crystal & space group & functional & heat of formation [eV/atom] & experiment \\
\hline
KCeGeS$_{4}$ & P2$_{1}$ & r²SCAN+rVV10 & -1.48 & - \\
BaMnSnF$_{6}$ & P3 & r²SCAN+U & -3.17 & - \\
tribarium diantimonide & P$\bar{3}$m1 & r²SCAN+rVV10 & -1.28 & Ba3Sb2 (phase not stated): formation enthalpy = -175 kcal/mol (298 K) \\
MoPt2 & Cmcm & r²SCAN & -0.37 & - \\